{"compound": "monoclinic zirconium(IV) oxide", "system": "O-site Se, 3-fold Zr-coordinated O site, mean distance 2.09 Å, total magnetic moment 0 μB for q = +2 and 1 μB for q = +1, metastable configuration for q = +2", "method": "HISS", "remark": "it has rearranged away from the named sites; one charge is never the lowest (negative U); from an extrapolated curve; such barriers missed their lab check, and real ones can be far lower", "classical electron capture barrier at charge +2 from the configuration coordinate diagram [eV]": 0.15}
{"compound": "monoclinic gallium sesquioxide", "system": "complex formed by Ga-site Mg and a Ga monovacancy, 4-fold O-coordinated Ga site (mean distance 1.84 Å) and 4-fold O-coordinated Ga site (mean distance 1.84 Å), total magnetic moment 1 μB for q = +1 and 2 μB for q = 0, metastable configuration for q = 0", "method": "r2SCAN", "remark": "the same atoms are lower as another defect; one charge is never the lowest (negative U); the pair isn't bound at some charges; from an extrapolated curve; such barriers missed their lab check, and real ones can be far lower", "classical electron capture barrier at charge +1 from the configuration coordinate diagram [eV]": 0.12, "activation barrier for capture of an electron at charge +1, Marcus model [eV]": 0.09}
{"compound": "m-hafnium(IV) oxide", "system": "complex formed by Hf-site Nb and Hf-site Si, net magnetization 1 μB (q = 0), 2 μB (q = -1), metastable geometry for q = -1", "method": "HSE06", "remark": "such barriers missed their lab check, and real ones can be far lower", "classical electron capture barrier at charge 0 from the configuration coordinate diagram [eV]": 0.01, "activation barrier for capture of an electron at charge 0, Marcus model [eV]": 0.01}
{"compound": "α-aluminum(III) oxide", "system": "Cu in an interstitial position, total magnetic moment 0 μB for q = +1 and 1 μB for q = 0", "method": "HISS", "remark": "one charge is never the lowest (negative U); from an extrapolated curve; such barriers missed their lab check, and real ones can be far lower", "classical electron capture barrier at charge +1 from the configuration coordinate diagram [eV]": 0.21, "activation barrier for capture of an electron at charge +1, Marcus model [eV]": 0.19}
{"compound": "4H-carborundum", "system": "complex formed by Si-site vanadium and a C monovacancy, C on h and Si on k, m = 1 μB at charge +2, m = 2 μB at charge +1, q = +1 in a metastable configuration", "method": "HISS", "remark": "from an extrapolated curve; such barriers missed their lab check, and real ones can be far lower", "classical barrier for hole capture at charge state +1 (configuration-coordinate diagram) [eV]": 0.00}